## FeB-type LaSi, neutral $\mathrm{V_{La}}$, 32-atom supercell
r²SCAN results
remark: doubtful: the average over energy may be far from the value at the Fermi level itself, and can even change the other way
density of states within about 0.4 eV of the Fermi energy: 0.750 states/eV per atom

## InGaSeTe in #160
PBEsol+D3(BJ) results
remark: doubtful: it includes the strain energy of another functional's geometry
enthalpy of formation: -0.28 eV per atom